{"compound": "the reaction CFO* → CO* + F* on Rh(100)", "method": "harmonic transition-state theory on rev-vdW-DF2", "remark": "this method missed its lab check on barriers; the saddle is mainly another motion than the bond's breaking", "log10(k_1/s⁻¹), forward step, T = 200 °C": 8.1, "log10(k_1/s⁻¹), forward step, T = 300 °C": 9.1, "log10(k_1/s⁻¹), forward step, T = 400 °C": 9.9, "log₁₀(k_−1/s⁻¹), reverse step, per site with θ = 1 for each reacting adsorbate, T = 300 °C": 1.2}
{"compound": "the reaction Si2Cl6* → 2 SiCl3* on Si-terminated C54-TiSi2(111) precovered with 1.7 C6H6 per nm²", "system": "1.82 nm² cell", "method": "optB88-vdW//rev-vdW-DF2", "remark": "the same calculation in rev-vdW-DF2 missed its lab check on clean surfaces' barriers; only an estimate, as no saddle converged; the clean surface's cell may differ in width; the clean surface's value is doubtful", "transition-state energy relative to that on the clean surface, both referenced to the gas phase [eV]": -0.62}
{"compound": "the aqueous cleavage of the Ti-O bond of Ti(OH)3-OTi(OH)3 (a cluster model of TiO2) by HF2⁻", "system": "no further explicit waters, etchant at 1 mol/L, a path on which the metal first binds the new group", "method": "ωB97M-V/SMD//B3LYP-D4", "remark": "this method missed its lab check; includes the metal's uptake of water; the metal may hold too few waters; with so few waters the separated reactants lie too high, so the etchant seems too reactive; forms with a further bridge, which can be much lower, were left out", "E_elec(PC) rel. to isolated reactants [kJ mol⁻¹]": -102.2}
{"compound": "α-cristobalite SiO2(101) with 4.9 single silanols per nm²", "system": "C atom (in C4H12NO3Si; bonded to N and 3 C) of the adsorbed product of the step O-SiH2(NHtBu)* + O3 → O-SiH(NHtBu)(OOOH)* (earlier: SiH2(NHtBu)2 binds at O-H and loses NHtBu as tBuNH2), coverage 0.61 per nm²", "method": "HSE06 ΔSCF on r2SCAN+rVV10 geometries", "remark": "not checked against measurements; the product may have lower forms", "core-level C 1s binding-energy shift (relative to C bonded to N and 3 C in gaseous SiH2(NHtBu)2) [eV]": 0.24}
{"compound": "m-HfO2", "system": "F dopant on an O site adjacent to a Sc dopant on a Hf site, charge -1, spin 1/2, on the O site with 3 Hf at a mean 2.08 Å, about C1 symmetry, nucleus: Hf with 7 O at 2.04 to 2.26 Å, 5.67 Å from the atom with the most spin", "method": "DD-PBE0 on HSE06 geometries", "integrated spin magnetization in the atom's Voronoi volume [electrons]": 0.011}
{"compound": "sandwich of non-crystalline Ta2O5 between TiN(001) slabs (oxygen content raised by 5.2 atoms per nm²)", "system": "N atom (bonded to 4 Ti at 2.08 to 2.17 Å and 1 Al at 2.09 Å; bonded to the added Al; in the electrode's outer plane) at Al on Ti's site (0.3 Å outside the electrode's outer plane) in a stack", "method": "r2SCAN ΔSCF", "remark": "atoms' shifts narrowly missed their lab check; one small model of the interface", "ΔE_B(N 1s) relative to the same atom in the defect-free system [eV]": -0.17}
{"compound": "hydrolytic cleavage of the vanadium–oxygen bond of the V2O5 model compound VO(OH)2-OVO(OH)2 by H3O⁺ in aqueous acid", "system": "3 further explicit waters, etchant at 1 mol/L, hydrolysis", "method": "ωB97M-V/SMD//B3LYP-D4", "remark": "this method missed its lab check; the change with temperature is unreliable; the metal has fewer neighbors than in many solids, so may react far more easily than its film; the metal may hold too few waters; ωB97M-V's barriers on metals are below measured ones; forms with a further bridge, which can be much lower, were left out", "log10(k_Eyring/s⁻¹) per bond at 80 °C with 1 mol/L etchant": 1.3, "log10(k_Eyring/s⁻¹) per bond at 160 °C with 1 mol/L etchant": 1.4}
{"compound": "p(2×2) asymmetric-dimer reconstruction of clean Ge(100)", "system": "surface Ge atom (bonded to 3 Ge, and to Hf of the adsorbate; 0.4 Å below the adsorbate-free surface's top heavy atom) beside intact adsorbed HfCp(NMe2)3, coverage 0.78 per nm²", "method": "r2SCAN+rVV10", "remark": "partly dissociated, with a bond stretched by over 18%", "Ge-Ge bond length (min) [Å]": 2.42, "max. Ge-Ge bond distance [Å]": 2.50, "r(Ge_surf–Hf_ads) [Å]": 2.92}